formula, space group, system, method, remark, result, experiment
BaCdAgGe2, "I-4m2, #119", -, HISS+SOC, -, density of states N(E) averaged over approximately EF ± 0.2 eV 0.209 states/eV per atom, -
Pb6GeSn5, P3m1, -, PET-MAD-S 1.6 (machine-learned potential), -, G_VRH 14.12 GPa; Hill-averaged Young's modulus 37.56 GPa; C11 56.92 GPa; C12 28.13 GPa; C13 23.87 GPa; C33 66.26 GPa, -
ZrWSe4, "P2/m, #10", -, r2SCAN+rVV10, -, B0 40 GPa, -
CdZnSeTe, "P3m1, #156", -, r2SCAN meta-GGA, without LO-TO splitting, highest phonon wavenumber at q = 0 (without LO–TO splitting) 224 cm⁻¹, -
MnCuAl2, "P4/mmm, #123", -, HISS, -, mean atomic volume 14.2 Å³ per atom, -
Sc6Bi2SbS3, "C2/m, #12", -1.6% uniaxial strain along [010], r2SCAN meta-GGA, -, density of states N(E) averaged over approximately EF ± 0.4 eV 0.475 states/eV per atom; strain energy per atom 1.869 meV/atom; applied uniaxial stress (σ > 0 for tension) -1.734 GPa, -
KAgF2, "R-3m, #166", -, SevenNet-0 (machine-learned potential), doubtful: it relaxed to a cell whose proportions differ from the given one's by over 8%, mean atomic volume 23.6 Å³ per atom, -
RuPt, "P4/mmm, #123", on the lattice of CoPt, r2SCAN+SOC, -, density of states N(E) averaged over approximately EF ± 0.2 eV 1.177 states/eV per atom, -
SrRhP, "P-6m2, #187", -, rMS-RPBEl, doubtful, mean Fermi speed 3.578 10⁵ m/s, -
BaRhSnGe2, "I4mm, #107", -, PBEsol+DMFT, -, largest lasting magnetic moment of any d shell in the paramagnetic regime 0.000 μ_B; largest instantaneous d-shell magnetic moment 1.134 μ_B; quasiparticle mass enhancement 1.034, -
AlB2N3, "I-4m2, #119", +2.25% biaxial strain in the (110) plane, HSE12, -, theoretical Eg (direct) 5.449 eV, -
Y6In3PN2, "C2/m, #12", -, PET-OMat-S (machine-learned potential), -, heat of formation -1.04 eV per atom, -
Si3GeO8, "R-3, #148", -, r2SCAN meta-GGA, -, theoretical density 5.173 g/cm3; avg. NN distance rNN 1.806 angstrom; a 6.447 angstrom; c lattice constant 7.620 angstrom; average distance from the Si site to its 6 nearest neighbors 1.813 angstrom, -
orthorhombic MoB, -, +1% biaxial strain in the (010) plane, OFR2, -, density of states N(E) averaged over approximately EF ± 0.2 eV 0.444 states/eV per atom; mean Fermi speed 5.775 10⁵ m/s; strain energy per atom 3.546 meV/atom; mean in-plane normal stress in the tension-positive convention 5.512 GPa, -
CdRhNiHg, "F-43m, #216", -, MACE-MPA-0 (machine-learned potential), -, heat of formation 0.09 eV per atom, -
AgCu2Ga, P-6m2, -, mBEEF, -, theoretical band-gap energy 0.00 eV, -
ScAgSe2, "P2/m, #10", -, r2SCAN meta-GGA, -, theoretical density 5.422 g/cm3; avg. NN distance rNN 2.632 angstrom; a 6.808 angstrom; unit-cell edge length b 3.963 angstrom; c lattice constant 7.058 angstrom; conventional-cell β 91.15 degrees, "ScAgSe2 (orthorhombic, AgErSe2 type, P212121): density = 5.33 g/cm³ (X-ray density)"
La2Si3, Imm2, -, r2SCAN meta-GGA, -, heat of formation -0.71 eV per atom, -
GaAl3As4, "P-43m, #215", +1.5% biaxial strain in the (001) plane, r2SCAN meta-GGA, -, mean atomic volume 23.2 Å³ per atom, -
Rh3Cu2In, "P4/mmm, #123", -, DFT-LDA, -, total magnetic moment per atom 0.18 μ_B/atom, -
Sc2Zn3Ge, "R-3m, #166", -, DFT-LDA, -, density of states N(E) averaged over approximately EF ± 0.2 eV 0.725 states/eV per atom, -
BaY, "P-6m2, #187", -, HSE06 hybrid DFT, -, density of states N(E) averaged over approximately EF ± 0.2 eV 1.592 states/eV per atom; mean Fermi speed 2.051 10⁵ m/s, -
Mg2Zn3S4Te, "R3m, #160", -0.75% biaxial strain in the (0001) plane, DFT (PBEsol), -, frequency of the lowest Γ-point optical mode (negative values denote imaginary frequencies) 22.63 cm⁻¹, -
Sc5Au, C2/m, -, SOGGA, -, heat of formation -0.24 eV per atom, -